Simulation summary

Calculations on GaAgSSe in Pc (P1 order with 50% unlike pairs) with PET-OMAD-S (machine-learned potential) yield an average volume per atom of 22.6 Å^3/atom.
With MACE-MPA-0 (machine-learned potential), we obtain for Si3N2P2 in Pm an average volume per atom of 14.0 Å^3/atom.
With PBEsol, we obtain for Y2Co2O3S3 in P-4m2 a ρ of 5.019 g/cm^3, a mean nearest-neighbour (NN) spacing of 2.123 Å, a length of lattice vector a of 3.604 Å, a cell parameter along the c axis of 11.21 Å and an average of the 5 shortest interatomic distances from the Co site of 2.010 Å.
With PET-OMAD-S (machine-learned potential), we obtain for Ru2WZr3Si3 in Amm2 an average volume per atom of 15.8 Å^3/atom.
With PBEsol, we obtain for VNbO5 in Cm (+1.5% biaxial strain in the (001) plane) an ε_zz (z normal to the (001) plane) of -1.360 %.
Calculations on SnGeO4 in Cmmm with PBEsol (remark: without LO-TO splitting) yield a highest-frequency Γ mode without LO–TO splitting of 773 cm⁻¹.
With PET-OMat-S (machine-learned potential), we obtain for NbTaAl2N4O2 in P1 (-2.4% uniaxial strain along [100]) a strain energy E_s of 2.793 meV/atom and a uniaxial stress σ (positive in tension) of -2.165 GPa.
With PET-OMat-S (machine-learned potential), we obtain for MnNiCo2 in P4mm a G_H of 101.3 GPa and a VRH Young's modulus of 247.6 GPa.
Calculations on titanium nitride in Fm-3m (on the lattice of HfN) with PBE yield an elastic stiffness constant C44 of 127.8 GPa, a ν_VRH of 0.156, an isotropic aggregate V_P of 7.275 km/s, a speed of sound (shear waves, polycrystal) of 4.646 km/s and a Θ_D (elastic) of 670.5 K. In experiments on unstrained TiN (cubic, Fm-3m), the Poisson's ratio is 0.19. In experiments on unstrained TiN (rock-salt (B1), Fm-3m), the Debye temperature is 636 K.
With PBE+D3(BJ), we obtain for SbNbN2Cl2 in R3m (+2.25% shear strain between [1-100] and [0001]) a strain energy E_s of 0.299 meV/atom and a shear stress τ of 0.256 GPa.
With PBE+U+D3, we obtain for AlInCu2O4 in C2/m (+0.5% biaxial strain in the (010) plane) a m_e* of 0.44 m_e.
With SevenNet-l3i5 (machine-learned potential), we obtain for LiBiO2 in P63/mmc an enthalpy of formation of -1.34 eV per atom.